Simulation summary

Q: What does PBEsol on r²SCAN+rVV10 geometries give for a freestanding anatase (I41/amd) TiO2 (101) slab with 3 cation layers (uncovered surfaces) (remark: not checked against measurements; these methods wrongly put other TiO2 phases below rutile)?
A: The energy relative to bulk rutile (P42/mnm) is 164.1 meV per cation and the energy of the parent bulk crystal relative to bulk rutile (P42/mnm) is -63.4 meV per cation.